First-principles data

Task: estimate the LDA result for a neutral vacancy on the I sublattice (V_I) (site 1 of 2) in β-BiI (C2/m) (in the bismuth-rich limit, using a cell of 24 atoms) (remark: doubtful).
Answer: defect formation enthalpy ΔHf 1.31 eV

Task: estimate the HSE06 result for a neutral interstitial N atom (Nᵢ) in Sc₃Pt₂Ag₃ (P31m) (relative to the pure elements, supercell of 24 atoms) (remark: doubtful: it includes the strain energy of another functional's geometry).
Answer: defect formation enthalpy ΔHf 0.06 eV

Task: estimate the BEEF-vdW result for Cr on the Fe site (Cr_Fe) in rhombohedral BiFeO₃ (R3c) (substitution level 1/6).
Answer: net spin magnetisation per cell 2 μB and highest spin magnetic moment among all atomic sites 3.779 μB

Q: What does BEEF-vdW give for SrAu₆Si (112̄0) (R3̄m) (10.1-Å-thick slab) (remark: doubtful: it includes the strain energy of another functional's geometry)?
A: The E_surf is 0.73 J m⁻².

Q: What does r2SCAN give for TiTaNbRh (110) (F4̄3m) (6.7-Å-thick slab) (remark: doubtful)?
A: The electronic density of states near the Fermi level (within about 0.2 eV) is 1.136 states/eV per atom.

Q: What does r²SCAN+rVV10 give for Au on the Pt site (Au_Pt) (site 1 of 4) in Pt₉Zn₂Sn (P4/mmm) (substitution level 1/18)?
A: The ΔE_sub is 0.54 eV.

Task: estimate the HSE12s result for BaPd₂Sb₂ (100) (P4/nmm) (7.1-Å-thick slab).
Answer: electronic density of states near the Fermi level (within about 0.2 eV) 0.556 states/eV per atom

Task: estimate the PBEsol result for a neutral interstitial C atom (Cᵢ) in CrFeIr₂ (Pmm2) (simulation box of 32 atoms) (remark: doubtful: the cells may be in different spin or electronic states, so their differences needn't come from the stated change).
Answer: electronic density of states near the Fermi level (within about 0.4 eV) 0.911 states/eV per atom

Task: estimate the MS-B86bl result for a 2D form of LuScS₂Br₂ (Pmm2) (layer count 1).
Answer: computed VBM–CBM gap 2.65 eV

Q: What does r²SCAN+D3(BJ) give for Ge on the Te site (Ge_Te) in BeTe (F4̄3m) (substitution level 1/27) (remark: doubtful: it includes the strain energy of another functional's geometry)?
A: The ΔE_sub is 3.57 eV.

Task: estimate the WC result for Se on the O site (Se_O) in SrB₂MnO₆ (R3̄) (substitution level 1/24) (remark: doubtful: it includes the strain energy of another functional's geometry).
Answer: ΔE_sub 4.75 eV

Q: What does HSE12s give for a (010)-oriented slab of W₅Ag (parent-cubic {100} orientation, thickness of about 14 Å, with replacement of the outermost tungsten by rhenium)?
A: The electron work function is 4.34 eV.

Q: What does PBEsol give for neutral Sb on the Pd site (Sb_Pd) in LaPdNiSb₂ (P4/nmm) (simulation box of 30 atoms)?
A: The electronic density of states near the Fermi level (within about 0.4 eV) is 0.425 states/eV per atom.

Q: What does r2SCAN give for neutral Ru on the Sc site (Ru_Sc) (next to 1 Ga, 7 Ru and 6 Sc) in Sc₄Ru₃Ga (R3̄m) (simulation box of 32 atoms)?
A: The electronic density of states near the Fermi level (within about 0.4 eV) is 0.522 states/eV per atom.

Q: What does r²SCAN+rVV10 give for a neutral vacancy on the Cl sublattice (V_Cl) (site 2 of 2) in MoO₂Cl₂ (Cc) (simulation box of 30 atoms)?
A: The computed widest gap in the density of states around EF is 1.592 eV and the computed gap between the highest occupied and lowest unoccupied levels is 0.671 eV.

Q: What does LDA give for Pd₂AgGa (110) (P4/mmm) (4.1-Å-thick slab) (remark: doubtful: it includes the strain energy of another functional's geometry)?
A: The E_surf is 1.59 J m⁻².